Na8Ca (No. 139) / r²SCAN / density 1.08 g/cm³ / energy above competing phases 28 meV/atom / cohesive energy 1.16 eV/atom / states at Fermi level 0.57 per eV per atom
CuZr2N2S2 (No. 160) / r²SCAN / volume 15.6 Å³ per atom
Ca5Y4Ge10 (No. 38) / r²SCAN / volume 23.4 Å³ per atom
Co4SbTe7(0001) surface (No. 156) / RPBE / adsorption energy of C by RPBE 3.86 eV / adsorption energy of CH3 by RPBE 0.89 eV / adsorption energy of C less that of CH3 by RPBE 2.96 eV
MnFe5Al2(2 0 1) surface (No. 115) / r²SCAN / surface energy 2.02 J/m²
ZrTi7N8 (No. 225) / r²SCAN / bulk modulus 289 GPa
Tl2Pt2O7 pyrochlore / the study of doping limits (r2SCAN, against HSE06's band edges) / p-type doping limit above the valence-band top 0.60 eV / n-type doping limit below the conduction-band bottom -1.01 eV
Y5AlSi6O21 (C2) / PBE0 / electronic permittivity 2.96 / lowest optical vibration at Γ 73 cm⁻¹ / highest vibration at Γ, with the longitudinal shift 1136 cm⁻¹
Ge3Se5 (No. 164) / r²SCAN / volume 23.4 Å³ per atom
La3AsSe3(11-20) surface (No. 161) / r²SCAN (remark: may be polar) / surface energy 0.92 J/m²
B7AsP6 (No. 5), point defect H(i) / the study of a defect (r2SCAN, against HSE06's band edges) / defect's formation energy in mid-gap, under the growth that favours it 3.18 eV
Sc11Mg4Hf5As20 (I4/m) / r²SCAN / bulk modulus 93 GPa